O vacancy in the vicinity of the a-InGaZn$_{4}$O$_{7}$/a-HfO$_{2}$ interface, 1.0 Å into the amorphous HfO2 from interface 1, total charge +2, reaction: H in the O vacancy + H on a nearby anion → the vacancy + H2 | HSE06 + transition-state theory with a kT/h prefactor (remark: one path at one site in one model; an end point may not be fully relaxed; not checked against measurements) | log10 of the zero-point-energy-corrected forward reaction frequency in Hz (s⁻¹) at 125 °C 9.2 | log10 of the zero-point-energy-corrected forward reaction frequency in Hz (s⁻¹) at 400 °C 10.9
Zr-doped rutile TiO$_{2}$ (1 Zr replacing Ti in 8 formula units), monoclinic Cm structure, (110) film constrained to the MoO$_{2}$ lattice, directions refer to the ideal rutile cell, taking a ≤ b | PBEsol (remark: not checked against measurements; for one orientation of the dopants; the cell is polar, so this may be a frozen ferroelectric's response; undoped rutile TiO2 comes out much too soft; includes local shifts around the defects) | point-charge polarization with formal ionic charges 5.2 μC cm⁻²
SiH3(NEt2) adsorbed on β-Si3N4(0001) with 6.0 NH2 and 6.0 NH per nm², intact molecule, surface coverage 0.67 nm^-2 | r2SCAN+rVV10 | deformation energy of the substrate 0.01 eV | adsorbate preparation energy 0.02 eV | interaction energy (E$_{int}$) of the distorted fragments, adsorbate and surface -0.56 eV | nonlocal vdW term of the adsorption energy -0.34 eV
cobalt disilicide (CoSi$_{2}$) [Fm$\bar{3}$m, cubic], isolated 0.75 nm thick (110) slab, 4-layer slab | RPBE on rescaled r2SCAN geometries | N(E$_{F}$) 0.610 states/(eV atom)
bare monoclinic ZrO2(-111), reaction HfCl4 → HfCl3* + Cl* (dissociative adsorption), 1.33 nm² cell | RPBE//r2SCAN+rVV10 (remark: r2SCAN+rVV10 missed its lab check on barriers; a lower path may exist) | E$_{a}$ from the adsorbed state 0.59 eV | apparent barrier referenced to separated reactants -0.42 eV | reverse barrier 0.47 eV
an isolated pair of neutral Mn and Cu atoms, lowest electronic state found, relative to the separate atoms | scalar-relativistic Hartree-Fock (remark: not checked against measurements) | interatomic potential at 0.25 Å 7805.5 eV | interatomic potential at 0.3 Å 5046.7 eV | interatomic potential at 0.35 Å 3445.6 eV | interatomic potential at 0.4 Å 2437.8 eV | interatomic potential at 0.45 Å 1674.2 eV | interatomic potential at 0.5 Å 1169.5 eV
m-HfO$_{2}$($\bar{1}$11) chlorinated to 9.2 Cl per nm², reaction Hf* + 4 Cl* + DME(g) → Hf vacancy + HfCl4(DME)(g) (DME = 1,2-dimethoxyethane) at a top Hf atom (originally bonded to 4 O and 3 Cl), in-plane supercell area: 1.31 nm2 | RPBE//r2SCAN+rVV10 (remark: not checked against measurements; includes the strain of a crowded layer; may include a rearrangement of the surface) | overall reaction energy, normalized per atom removed -2.73 eV
amorphous In-Ga-Zn-O (In:Ga:Zn = 10:1:1), O atom (bonded to 3 In and 1 Zn; 3.81 Å from the defect) at interstitial H (charge -1; as a hydroxyl; nearest metals In at 2.4 Å, In at 2.5 Å, In at 2.6 Å, In at 2.9 Å and In at 3.1 Å) | r²SCAN (remark: not checked against measurements; a learned potential made the glass; it may ionize in a larger cell; metals trap two of the electrons, and in HSE06 such forms are almost never as stable as charge +1; without the cell's charged background, about 0.2 eV higher per unit of positive charge; with the core hole its sign may differ) | O 1s binding energy shift without final-state effects, relative to the O average in the defect-free film 0.20 eV | initial-state chemical shift of the O 1s XPS binding energy from the same atom's defect-free value -0.11 eV
α-quartz SiO2 [P3221], P on Si's site next to interstitial F, charge +1, spin 1/2, about C1 symmetry, nucleus: O with 2 Si at 1.68 to 1.88 Å, with the most spin | HSE06 (remark: HSE06, which gave the structure, may spread the hole too far) | local p-channel spin population (PAW-sphere projection) 0.607 electrons
nickel disilicide (NiSi$_{2}$) [Fm$\bar{3}$m, cubic], unsupported nanowire of diameter 0.47 nm with its axis along [110], made, 5 atoms per unit cell, composition Ni$_{2}$Si$_{3}$ | r²SCAN (remark: magnetic here, unlike the bulk, perhaps spuriously) | mean change in bond length after relaxation, relative to the as-cut structure -6.1 % | maximum wire width measured from nucleus to nucleus 4.2 angstrom
gas-phase reaction TeH(SiH3) → Te + SiH4 | ωB97M-V//PBE0-D3(BJ) (remark: not checked against measurements; spin-orbit coupling is treated only roughly) | reaction enthalpy at 298 K 146.7 kJ/mol | ΔG$_{rxn}$ at 298 K and 1 bar 120 kJ/mol | ΔG$_{rxn}$ at 500 K and 1 bar 102 kJ/mol | ΔG$_{rxn}$ at 700 K and 1 bar 84 kJ/mol
amorphous InGaZnO$_{4}$, Ga atom (bonded to 4 O; 3.96 Å from the defect) at an O vacancy holding one H (charge -1; as H on metal; the missing O was bonded to 3 In and 1 Ga; nearest metals Ga at 1.5 Å, Zn at 1.9 Å, Ga at 2.2 Å, Zn at 3.2 Å and Ga at 3.3 Å) | HSE06 on r2SCAN geometries (remark: such values missed their lab check; a learned potential made the glass; metals trap two of the electrons, and in HSE06 such forms are almost never as stable as charge +1) | C_Q(⁷¹Ga) -14.9 MHz
FeCp2 adsorbed on bare Cu(111), intact molecule, surface coverage 1.14 nm^-2 | vdW-DF2 (remark: the same calculation in r2SCAN+rVV10 missed its lab check) | adsorption energy E$_{ads}$ (negative = exothermic) -0.46 eV
Mo(110), with half a layer of O in threefold hollows (2×1), C atom (in C3H7Cl2Si; bonded to 2 H, C and Si) of reacted Si(nPr)Cl3 (split into C3H7Cl2Si (on O) and Cl (on Mo)), coverage 0.89 per nm² | RPBE ΔSCF on r2SCAN+rVV10 geometries (remark: not checked against measurements; other products may be lower) | core-level C 1s binding-energy shift (relative to C bonded to 2 H, C and Si in gaseous Si(nPr)Cl3, after adding the adsorbate-free surface's work function) -1.10 eV
gas-phase reaction TiEtCl3 → TiHCl3 + C2H4 | CCSD(T)//PBE0-D3(BJ) (remark: not checked against measurements) | reaction enthalpy at 298 K 149.3 kJ/mol
a free-standing (111) film of 6 cation layers cut from polar orthorhombic (Pca21) Hf0.5Zr0.5O2, polar axis c, Hf and Zr in alternate planes, 1×2 cell, with 2 × (OH⁻ added on the positive face and H⁺ added on the negative face) per 91 Å² cell | r2SCAN+rVV10 (remark: not checked against measurements; sensitive to the arrangement of H; the k-mesh can miss a band edge) | electron affinity from the bulk CBM at the positive polar surface 2.48 eV | electron affinity of the P− face measured from the bulk E$_{C}$ 1.83 eV
hydrogenated amorphous SiCN with 39 atomic percent hydrogen (simulated as Si$_{36}$N$_{22}$C$_{28}$H$_{54}$), reaction Si-H + HCl → Si-Cl + H2 of one molecule with one Si-H bond, at one 1.5 Å bond picked as typical, with the attacked Si bonded to 1 H, 1 N and 2 C, and the leaving H to 1 Si, in the product | r2SCAN+rVV10 (remark: the glass is a bond-switching model) | internuclear distance r between the attacked silicon and the chlorine of the attacking molecule 2.12 angstrom
titanium trialuminide (Al$_{3}$Ti) [I4/mmm, tetragonal], unsupported nanowire of diameter 0.61 nm with its axis along [110], made, D022 structure, 10 atoms per repeat, as Al7Ti3 | RPBE on rescaled r2SCAN geometries (remark: not checked against measurements) | excess energy with respect to bulk at 0 K with metallic titanium as the reference for surplus atoms 1.156 eV/atom | surface energy per nominal area at 0 K (excess atoms referenced to Ti metal) 1.75 J m-2
gas-phase reaction GaMe2(StBu) → GaMe2(SH) + Me2C=CH2 | ωB97M(2)//PBE0-D3(BJ) (remark: not checked against measurements) | one-step enthalpic barrier at 298 K 250.3 kJ/mol
gaseous WCl5(OiPr), name: pentachloro(isopropoxo)tungsten | ωB97M-V//ωB97X-D3(BJ) (remark: not checked against measurements) | vertical ionization energy 10.60 eV
amorphous In-Ga-Zn-O (In:Ga:Zn = 1:1:4), O atom (bonded to 1 In and 3 Zn at 1.95 to 2.26 Å), no defects, quench #4 | HSE06 on r2SCAN geometries (remark: such values missed their lab check; a learned potential made the glass) | ¹⁷O QCC (C_Q) -2.26 MHz
wurtzite gallium nitride, lanthanum replacing gallium, charge state 0, defect concentration 1×10²⁰ cm⁻³, orientational average | HSE06 (partly with r2SCAN force constants) + T-matrix and Boltzmann transport (remark: the same calculation in r2SCAN missed its lab check; from a small supercell, whose images affect the defect strongly) | phonon thermal conductivity k$_{ph}$ at room temperature for a Casimir length of 20 nm 16.4 W/m·K | phonon thermal conductivity k$_{ph}$ at room temperature for a Casimir length of 100 nm 34.3 W/m·K | phonon thermal conductivity k$_{ph}$ at room temperature for a Casimir length of 1000 nm 56.1 W/m·K
diamond cubic silicon, interstitial iridium, charge state -1 | r²SCAN (remark: such values missed their lab check; one k-point can split like atoms by about 0.3 eV; the frozen core may make Si's shifts 10 to 20% too large) | Si 2p XPS binding energy shift from the pristine host (initial-state approximation, one atom 4.4 Å away from the defect center) -0.29 eV
Si$_{0.5}$Ge$_{0.5}$(100)-2×1 capped with one F per dimer atom, etch step (*Ge)(*GeF)(*Si)SiF + HF(g) → (*Ge)(*Si)SiF2 + *GeHF (HF breaking the Si-Ge dimer bond), initial bond lengths at one Si site: Si–F 1.59 Å, Si–Si 2.36 Å, Si–Ge 2.39 and 2.47 Å, cell area 1.22 nm² | rev-vdW-DF2//r2SCAN+rVV10 (remark: not checked against measurements; one random arrangement of the alloy) | E$_{ads}$ before reaction (negative = bound) -0.39 eV | reaction energy relative to the separated reactants -1.53 eV
hydrogenated amorphous SiCN with 21 atomic percent hydrogen (simulated as Si$_{46}$N$_{32}$C$_{26}$H$_{28}$), reaction Si-N + HF → Si-F + H-N of one molecule with one Si-N bond, minimum over the sampled bonds of this type | rev-vdW-DF2 on r2SCAN+rVV10 geometries (remark: barely checked against measurements; the glass is a bond-switching model; this glass's gap and easiest reactions may be those of defects; probably about 0.2 eV too low, to judge by coupled cluster on molecules) | relative TS energy ΔE$_{TS}$ (w.r.t. the gas-phase reactant and guest-free glass) -0.19 eV
calcium fluoride (CaF$_{2}$) [Fm$\bar{3}$m, cubic], phosphorus replacing fluorine | DD-RSH-CAM (remark: the carriers may be the host's own; a charge may not be stable) | highest stable charge state 6 e
β-Ga2O3 [C2/m], Sn on Ga's site next to a vacancy of O, in its lowest form at each charge | r²SCAN (remark: not checked against measurements) | relaxation volume of the defect with charge +1, electron chemical potential at the VBM 1.8 Å^3 | relaxation volume ΔV$_{rel}$ of the +1 charge state, Fermi energy at the conduction band edge 9.1 Å^3 | change in formation energy per unit tensile biaxial strain in the (001) plane for charge state +1 with the Fermi level at the valence band maximum -51 meV/% | strain derivative of the defect formation energy under uniaxial tension along [100], charge state +1, Fermi level at the VBM 20 meV/%
an adlayer of Al(CH3) on Ru(0001), 1.02 nm² cell | rev-vdW-DF2 | work function for an areal density of 8.8 adsorbates per nm² 4.63 eV | mean Bader charge per adsorbate at 8.8 per nm² 1.08 e | work function for an areal density of 9.8 adsorbates per nm² 4.71 eV | mean Bader charge per adsorbate at 9.8 per nm² 1.10 e | work function for an areal density of 11.8 adsorbates per nm² 3.88 eV | mean Bader charge per adsorbate at 11.8 per nm² 1.09 e
POF⁻ + F dissociation channel of isolated POF$_{2}$⁻ | ωB97M-V//ωB97X-D3(BJ) (remark: not checked against measurements) | dissociation energy at 0 K 5.78 eV
amorphous In-Ga-Zn-O (In:Ga:Zn = 2:1:2), In atom (neighbours O at 2.15, 2.15, 2.15, 2.16 and 2.17 Å; nearest metal Zn at 2.94 Å; 4.52 Å from the defect) at an O vacancy holding one H (charge 0; as H on metal; the missing O was bonded to 2 In and 1 Zn; nearest metals Zn at 1.8 Å, In at 2.1 Å, In at 2.4 Å, Zn at 2.9 Å and Ga at 3.6 Å) | LAK on r2SCAN geometries (remark: not checked against measurements; a learned potential made the glass; the isotropic part lacks core polarization; this form is never the stable one in HSE06) | ¹¹⁵In isotropic hyperfine coupling constant 33.3 MHz | principal ¹¹⁵In hyperfine coupling constant of least magnitude 32.5 MHz | ¹¹⁵In HFCC (intermediate-magnitude principal component) 33.3 MHz | principal ¹¹⁵In hyperfine coupling constant of greatest magnitude 34.2 MHz
polar orthorhombic (Pca21) HfO2 with Mg on 3.12% of the cation sites and compensating vacancies on 1.56% of the O sites, (111) film at +3% biaxial strain, one quasi-random Hf31MgO63 cell, single domain, axis 1 the long one and 3 along the polarization as counted from fluorite | r2SCAN+rVV10 (remark: not checked against measurements; functionals disagree widely) | e33 piezoelectric coefficient -1.45 C m⁻²
pair of neutral La and Pt atoms in vacuum, lowest state found, impact parameter b = 0, vs. E$_{cm}$ | scalar-relativistic LDA (remark: not checked against measurements; lacks spin-orbit coupling, which matters here) | classical turning point at 1 eV 1.740 angstrom | classical turning point at 3 eV 1.704 angstrom | classical turning point at 10 eV 1.612 angstrom | classical turning point at 30 eV 1.459 angstrom | classical turning point at 100 eV 1.236 angstrom